- Hg4TeSe2S (space group P-42m): DFT (PBEsol) compression modulus 50 GPa